When the nearest metal to an H on metal at interstitial H (charge -1) in amorphous In-Zn-O with In:Zn = 1:1 is calculated with LAK ΔSCF on r2SCAN geometries (remark: not checked against measurements; a learned potential made the glass; some sites may ionize in a larger cell; some sites include a lasting rearrangement of the glass; most sites probably have a lower form), the intersite spread in the chemical shift of the Zn 2p photoelectron binding energy (1σ, restricted to the 18 sites where that atom is Zn) is 0.28 eV.